First-principles data

- cubic InCu2Ho [Fm-3m], (110) face, 9.2 Å film: PBEsol surface energy σ 1.15 J/m²
- hexagonal Sn2FeHf6 [P-62m]: PET-OMat-S (machine-learned potential) K0 113 GPa
- triclinic Hg5MgSeTe5 [P1], neutral mercury vacancy defect (site 1 of 5), 36-atom cell, from the pure elements: r²SCAN+D3(BJ)-ATM defect formation enthalpy ΔHf 1.68 eV
- Mg3Cd3Zn2S8 [P-4], neutral Zn vacancy (site 1 of 2), 32-atom cell: mBEEF M_tot per cell 2 μ_B, largest atomic spin magnetic moment 0.296 μ_B
- tetragonal Pt4Rh4Mo [I4/mmm], (100) face, 4.1 Å film: MS-B86bl (remark: doubtful: it includes the strain energy of another functional's geometry) surface energy σ 2.51 J/m²
- monoclinic ZnNaRbS2 [C2/c], (100) face, 10.1 Å film: PBEsol electron affinity (EA) 3.19 eV
- tetragonal Rh3Si [I4/mcm], (101) face, 4.3 Å film: r²SCAN+SOC E_vac − EF 4.91 eV
- cubic Cu4PtMg [F-43m], neutral platinum vacancy defect, 24-atom cell: BEEF-vdW electronic density of states near the Fermi level (within about 0.4 eV) 0.362 states/eV per atom
- hexagonal IrSc6Se2 [P-62m]: rVV10 electronic density of states near the Fermi level (within about 0.4 eV) 1.054 states/eV per atom
- trigonal In2Ti6O [P-3m1]: MACE-MPA-0 (machine-learned potential) (remark: without LO-TO splitting) highest optical phonon frequency at Γ 442 cm⁻¹
- monoclinic AlGa6N7 [Cm], neutral nitrogen self-interstitial, 28-atom cell: PBEsol M_tot per cell 1 μ_B, largest atomic spin magnetic moment 0.338 μ_B
- Sr5N2S2 [C2/m], (010) surface, 7.3 Å film: HSE06 electron affinity (EA) 1.98 eV